Calculated properties

According to AM05, trigonal MgSiSb2 in P3m1 (remark: without LO-TO splitting) has a highest-frequency Γ mode without LO–TO splitting of 352 1/cm. At the DFT (PBE) level, cubic titanium nitride (TiN) in Fm-3m (using the ScN cell parameters) (remark: without LO-TO splitting) shows a highest-frequency Γ mode without LO–TO splitting of 305 1/cm.